DFT (LDA) predicts that a two-dimensional crystal of trigonal Sn3S5Se [No. 157] (number of layers: 2) has a directionally averaged hole effective mass (harmonic mean) of 1.544 m_e.